Computed values

CoNi2Sn in P4/mmm was studied in PET-OMat-S (machine-learned potential) (remark: without LO-TO splitting), where its maximum zone-center phonon frequency (no LO-TO splitting) equals 258 cm-1.

Within r2SCAN+SOC, YHfZr6Cu4 in I4mm is found to have a N(E) within ~0.4 eV of E_F of 0.664 states/eV per atom.

YPtPdIn in P63mc was studied in PBEsol+DMFT, where its largest screened d-shell local moment in the paramagnetic phase equals 0.013 Bohr magnetons, its largest instantaneous d-shell magnetic moment equals 0.710 Bohr magnetons and its quasiparticle mass renormalisation equals 1.003.

Within LAK, Nb2Pt3 in Immm is found to have a N(E) within ~0.2 eV of E_F of 0.554 states/eV per atom.

Within BEEF-vdW, Sr2CoB2O6 in C2/m ((001) plane strained biaxially by +3%, remaining dimensions unchanged) is found to have a net magnetization of 0.27 μ_B/atom.

Within r2SCAN+D3(BJ), bismuth diselenide in C2/m ((001) plane strained biaxially by +1.5%, remaining dimensions unchanged) (remark: doubtful) is found to have an effective mass of electrons of 0.22 m0.

Within r2SCAN+D3(BJ), C4H8N10O8 in P-1 (remark: doubtful) is found to have an effective mass of electrons of 4.40 m0.

Within DFT-HSE06, TiCr2S6 in C2/m ([010] axis strained uniaxially by +1.5%) is found to have a N(E) within ~0.2 eV of E_F of 0.313 states/eV per atom, a near-E_F spin polarization of 37.93 % and a highest spin moment of any atom of 2.821 Bohr magnetons.

Cd5ZnS2Te4 in Cm (+1.5% isotropic strain within the (001) plane) was studied in DFT-r2SCAN, where its atomic volume equals 31.1 Å³/atom.

Within DFT-r2SCAN, Al8P5As3 in Amm2 is found to have an atomic volume of 21.4 Å³/atom.

ZrTaTi2V2Ru2 in P-4m2 was studied in DFT-r2SCAN, where its crystallographic density D_x equals 8.736 g cm⁻³, its ⟨d_NN⟩ equals 2.725 Å, its unit cell dimension a equals 4.478 Å, its unit-cell parameter c equals 6.369 Å and its mean distance d_avg of the 8 nearest atoms from the Ta site equals 2.722 Å.

Within rev-vdW-DF2, ditantalum silicide in I4/mcm ([110] axis strained uniaxially by +2.4%) is found to have a N(E) within ~0.2 eV of E_F of 0.553 states/eV per atom.

Ruddlesden-Popper Sr2SnO4 in I4/mmm was studied in vdW-DF-C09, where its atomic volume equals 15.1 Å³/atom.

Ca2BO3F in R-3c was studied in B3LYP, where its softest optical mode frequency at q = 0 (negative if unstable) equals 24.36 cm-1.

Hf2Nb3Te4 in Cm was studied in HISS, where its N(E) within ~0.2 eV of E_F equals 0.297 states/eV per atom.

LaYFe2CGe2 in Cm was studied in PET-OMat-S (machine-learned potential), where its bulk modulus equals 97 GPa.